Calculations on PbHgSSe (R3̄m, rhombohedral) with SCAN+rVV10 (remark: doubtful: it includes the strain energy of another functional's geometry) yield a ΔHf of -0.3 eV/atom.
Calculations on Ta₅VRhNi (P1, triclinic) (ordered, space group P1, 50% unlike pairs) with r2SCAN meta-GGA yield a ΔHf of -0.2 eV/atom.
Calculations on Ru3Ge4 (C2/m) with DFT (PBEsol) yield a ΔHf of -0.1 eV/atom.
With BEEF-vdW, we obtain for PtCo₅Al₆ (Cmmm, orthorhombic) a ΔHf of -0.6 eV/atom.